DFT results

Within r²SCAN on r²SCAN+rVV10 geometries, an M-phase (P21/c) Hf₀.₅Zr₀.₅O₂ (001) film with 2 layers of metal ions and vacuum on both sides (Hf and Zr in alternate planes, with 2 × (O replaced by 2 F) on each face per 27 Å² cell) (remark: not checked against measurements) is found to have an absolute vacuum-level difference between the two surfaces of 0.06 eV.
a substrate-free (100) slab of 6 cation planes cut from body-centered tetragonal ZnO (space group P42/mnm) (indexed on a 5.5 × 5.5 × 3.3 Å cell, 2×1 cell, with 2 H2O taken up on each face per 36 Å² cell) was studied in PBEsol on r²SCAN+rVV10 geometries (remark: not checked against measurements; sensitive to the arrangement of H), where its absolute vacuum-level difference between the two surfaces equals 0.00 eV.
the 5-cation-layer CeO₂(111) slab (fluorite, Fm-3m) in vacuum (with 5 HF taken up on each face per 51 Å² cell) was studied in PBEsol on r²SCAN+rVV10 geometries (remark: not checked against measurements; some molecules are loosely bound and turn easily; sensitive to the arrangement of H), where its absolute vacuum-level difference between the two surfaces equals 0.00 eV.
an unsupported (100) slab of rutile SnO₂ (space group P42/mnm) containing 6 cation layers (2×1 cell, with 3 HF taken up on each face per 30 Å² cell) was studied in PBEsol on r²SCAN+rVV10 geometries (remark: not checked against measurements; some molecules are loosely bound and turn easily; sensitive to the arrangement of H), where its absolute vacuum-level difference between the two surfaces equals 0.00 eV.
a free-standing (111) slab of nonpolar orthorhombic (Pbcn) HfO₂ with 5 cation layers (indexed on a 4.9 × 5.7 × 5.2 Å cell, with 1 HF taken up on each face per 48 Å² cell) was studied in r²SCAN+rVV10 (remark: not checked against measurements; it may have no barrier to the lower form; sensitive to the arrangement of H; only metastable), where its absolute vacuum-level difference between the two surfaces equals 0.00 eV.